MgZnO2(Pmc21):Ta_Zn 6.25%, 1.3×10²¹ cm⁻³ (ordered alloy, periodic array of neutral dopants, at the undoped r2SCAN lattice, site symmetry m, no spin-orbit coupling) was studied in TASK on r2SCAN geometries (remark: not checked against measurements; another form is close in energy, and other methods may prefer it; dopant states pin the Fermi level, so the carrier count is an estimate), where its doping-induced valence band edge shift (aligned at the host cores) equals -0.052 eV, its fraction of spectral weight preserved at the valence band edge equals 79 %, its tantalum character of the valence band edge equals 0.1 %, its change in CBM energy due to doping, with the host atom cores as reference equals 0.467 eV, its spectral weight P_Km(k) of the conduction band edge state equals 59 % and its Ta-projected weight of the conduction-band edge equals 13 %. Within r2SCAN on HSE06 geometries, a defect pair of a F atom occupying an O lattice site and a F atom occupying an O lattice site in rutile TiO2 (P4_2/mnm, tetragonal) (charge 0, spin 1, about C2 symmetry, nucleus: F with 3 Ti at 2.12 to 2.14 Å, part of the defect, 4.06 Å from the atom with the most spin, mean of 2 alike) (remark: in a test radical the isotropic part was over 25% off the all-electron value) is found to have a ¹⁹F isotropic hyperfine interaction A_iso of -0.01 MHz and an axial component b of the fluorine-19 hyperfine interaction (A∥ = a_iso + 2b) of 0.34 MHz. The reaction N-H* + N-Ga(NH2)2* → (N)2Ga(NH2)* + NH3 (condensation; following N-H* + GaMe3 → N-GaMe2* + CH4 and then N-GaMe2* + NH3 → N-GaMe(NH2)* + CH4 and then N-GaMe(NH2)* + NH3 → N-Ga(NH2)2* + CH4; the grafted Ga is bonded to one N and one NH2 of the surface) on β-Si3N4(0001) functionalized with 6.0 NH2 and 6.0 NH per square nanometer (1.50 nm² cell) was studied in rev-vdW-DF2//r2SCAN+rVV10 (remark: not checked against measurements; a higher saddle may lie on the way; the saddle covers only part of the step), where its E_a equals 0.65 eV and its backward activation energy from the adsorbed product complex equals 0.53 eV. Substitutional Te on the P site at the Ga core of the Lomer edge dislocation in GaP (F-43m, cubic) (Burgers vector 1/2⟨110⟩, line along ⟨110⟩, glide plane (001), core structure: 5/7 ring, one defect per 15.4 Å of line) was studied in r2SCAN (remark: this method missed its lab check in Si; includes the potential of a charged line, which depends on the cell; the crystal between the cell's cores is strongly sheared), where its segregation energy to the dislocation with E_F at VBM + 0.34 eV, sign chosen so that positive means attraction equals 1.30 eV and its segregation energy to the dislocation with E_F at VBM + 1.14 eV, sign chosen so that positive means attraction equals 1.30 eV. the tetragonal (P42/nmc) phase of Hf0.5Zr0.5O2 doped with Ba on 3.12% of cation sites, with 1.56% of the O sites vacant for charge compensation (clamped to the polar phase's (001) plane at 0% biaxial strain, in its own lowest orientation, one quasi-random Zr16Hf15BaO63 cell) was studied in r2SCAN+rVV10 (remark: the tetragonal cell is distorted, and is tetragonal only on average), where its (σ_xx + σ_yy)/2 with z along the plane normal, tensile positive equals 1.2 GPa. An O atom (bonded to 2 Ga and 1 Zn; 3.72 Å from the defect) at interstitial H (charge +1; as a hydroxyl; nearest metals Ga at 2.4 Å, Ga at 2.5 Å, Zn at 2.5 Å, Ga at 2.6 Å and Ga at 3.4 Å) in amorphous ternary oxide containing gallium and zinc in a mole ratio of 2 to 1 was studied in r2SCAN (remark: such values missed their lab check; a learned potential made the glass; includes a lasting rearrangement of the glass), where its ¹⁷O quadrupole coupling C_Q (eQV_zz/h) equals -5.21 MHz and its asymmetry parameter of the nuclear quadrupole interaction equals 0.87. Within r2SCAN+rVV10//rev-vdW-DF2, the reaction H2O* + I* → HI* + OH* on Pt(111) (remark: not checked against measurements) is found to have a reaction energy for separately adsorbed reactants and products of 2.33 eV. Within LAK with a full core hole on r2SCAN geometries, an O atom (neighbours Ga at 1.85 Å (which has 4 O), In at 2.02 Å (5 O), In at 2.08 Å (5 O)) in a-InGaZnO4 at a low density of 5.24 g/cm³ (defect-free, quenched sample 6, 1 eV broadening, energy scale calibrated to ZnO's measured peak) (remark: such values missed their lab check; a learned potential made the glass) is found to have an E_onset (O K-edge, σ = 0.25 Mb) of 531.70 eV, a centre of gravity of the oxygen K-edge X-ray absorption spectrum over 528–548 eV of 538.50 eV, a position of the 1st of 4 absorption peaks at the O K edge of 532.8 eV, an O K-edge NEXAFS peak energy (2nd peak out of 4) of 535.9 eV, an energy position of peak 3 of 4 in the O K-edge absorption spectrum of 538.6 eV and a photon energy of the 4th of 4 absorption maxima at the oxygen K edge of 545.8 eV. Within PBE0-D3(BJ)//ωB97X-D3(BJ), gaseous Co(Me-amd)(NH2NH) (Me-amd: N,N'-dimethylacetamidinate) (remark: a ground state's spin is unsure) is found to have a doublet energy relative to the quartet state of 2.8 kJ mol⁻¹. A defect pair of a Ca atom occupying an Al lattice site and a Zr atom occupying an Al lattice site in wurtzite AlN (charge 0, atom: Zr with 5 N at 2.00 to 2.82 Å, part of the defect) was studied in r2SCAN ΔSCF (remark: such values missed their lab check, which had only other elements), where its Zr 3d core-level shift with respect to Zr_Al in the +1 charge state equals -0.74 eV, its initial-state contribution to the Zr 3d core-level shift relative to substitutional Zr on the Al site in charge state +1 equals -0.72 eV and its final-state relaxation contribution to the Zr 3d BE shift (reference: Zr on the Al sublattice at charge +1) equals -0.02 eV. An O atom (of a hydroxyl; neighbours Ga at 2.08 Å (which has 5 O), Ga at 2.13 Å (5 O), In at 2.20 Å (6 O); H at 1.000 Å; 1.0 Å from the defect) at interstitial H (charge +1; as a hydroxyl; nearest metals In at 2.5 Å, In at 2.5 Å, In at 2.7 Å, Ga at 2.7 Å and Ga at 2.7 Å) in amorphous In-Ga oxide (In:Ga = 1:2) was studied in LAK with a full core hole on r2SCAN geometries (remark: such values missed their lab check; a learned potential made the glass), where its O K-edge XAS onset shift vs. the same atom in the defect-free structure equals 1.65 eV and its shift of the intensity-weighted mean energy of the O K-edge absorption vs. the same atom with the defect absent equals 0.80 eV. Within ωB97M-V/SMD//B3LYP-D4 with 12 explicit outer waters and a learned potential's vibrations, the aqueous conversion of [Cu(C7H6N2)(H2O)5]²⁺ (octahedral, doublet, ligand bound by 1 ring N, protonated at ring N) to [Cu(C7H6N2)(H2O)4]²⁺ (square pyramidal, doublet, ligand bound by 1 ring N, protonated at ring N) (balanced by liquid water; ligand, in any protonation state: benzimidazole) (remark: not checked against measurements; unsure by about 10 kJ/mol) is found to have a change in standard Gibbs free energy at 25 °C of 5.0 kJ mol⁻¹. the reaction 5 Ti(C6H6)2(g) + 3 SiCl4(g) + 6 H2(g) → Ti5Si3(s) + 10 C6H6(g) + 12 HCl(g) was studied in CCSD(T) with measured sublimation enthalpies and rev-vdW-DF2's formation energy of the solid, where its reaction enthalpy at 298 K equals 3.40 eV. CH3CH2I* → CH3CHI* + H* on Mo(110) precovered with 10.7 F/nm² (1.12 nm² cell) was studied in optB88-vdW//rev-vdW-DF2 (remark: the same calculation in rev-vdW-DF2 missed its lab check on clean surfaces' barriers; the layer has a lower arrangement that the search missed; the layer rearranges into a higher form than its reference, and a lower one may exist; any barrier to entering the layer is left out), where its E_TS − E(gas-phase reactant) equals 0.22 eV. Within ωB97M-V//ωB97X-D3(BJ), the gas-phase ligand exchange AlH(CH3CH(CH3)O)(CH3) + AlH3 → AlH2(CH3CH(CH3)O) + AlH2(CH3) (remark: not checked against measurements; no saddle was found, and the real rate may be far lower; the pair may be trapped as a complex) is found to have an upper bound on log10(reaction probability per collision) at 100 °C (high-pressure limit) of -0.1 and an upper bound on log10(reaction probability per collision) at 200 °C (high-pressure limit) of -0.1. Within optB88-vdW//rev-vdW-DF2, the fragmentation of surface-bound SiH3CH3 into surface-bound CH3 and SiH3 on silicon-terminated NiSi2(111) with 15.6 predeposited silicon atoms per square nanometer (1.15 nm² cell) (remark: the same calculation in rev-vdW-DF2 missed its lab check on clean surfaces' barriers) is found to have a forward barrier E_a,fwd, referenced to the adsorbed reactant of 1.81 eV and an E_TS − E(gas-phase reactant) of 1.51 eV.